Simulation summary

[r2SCAN meta-GGA] monoclinic K2Ga2As2O in C2/m: average net Bader charge per K atom = 0.80 e, average net Bader charge per Ga atom = 0.98 e, average net Bader charge per As atom = -1.09 e, average net Bader charge per O atom = -1.37 e
[r2SCAN+U] monoclinic NiSO4·H2O in C2/c: average net Bader charge per Ni atom = 1.44 e, average net Bader charge per H atom = 0.66 e, average net Bader charge per S atom = 4.10 e, average net Bader charge per O atom = -1.37 e